Computed values

β-Sr2SiO4, temperature: 300 by r²SCAN → lattice thermal conductivity along [001] at 300 K obtained by solving the BTE with r2SCAN force constants 1.53 W/m·K